DFT results

At the HSE06 level, Y substituting for Zr in LiZrPdAl (F-43m) (1 in 8) (remark: doubtful: it includes the strain energy of another functional's geometry) shows an energy of substitution of 0.49 eV.

At the PBEsol level, CaPtCuGa2 (I-4m2) shows a ΔE_f of -0.56 eV per atom.